Computed values

hexagonal W17TiSe36 (space group P-6m2) / r2SCAN+rVV10 / K0: 53 GPa
tetragonal Al8Cu4Th (space group I4/mmm) / DFT-r2SCAN / K0: 115 GPa
orthorhombic Ga5As3Te3 (space group Pmm2) / r2SCAN+rVV10 / K0: 52 GPa
Zn18W17MoN36 (space group P-6m2) / DFT-r2SCAN / K0: 289 GPa
orthorhombic Cs2Te2 (space group Pbam) / r2SCAN+rVV10 / K0: 16 GPa
monoclinic HgAgSe (space group C2/m) / r2SCAN+rVV10 / K0: 33 GPa
orthorhombic Sn2In2CuAgS8 (space group Imm2) / DFT-r2SCAN / K0: 74 GPa
orthorhombic SnPd2 / DFT-r2SCAN / K0: 144 GPa
tetragonal BeCdO2 (space group I-42d) / r2SCAN+rVV10 / K0: 157 GPa
monoclinic Sc4GeTe4 (space group C2/m) / r2SCAN+rVV10 / K0: 51 GPa
orthorhombic VMnO4 (space group Imma) / DFT-r2SCAN / K0: 127 GPa
L10 CoPt (space group P4/mmm) / DFT-r2SCAN / K0: 230 GPa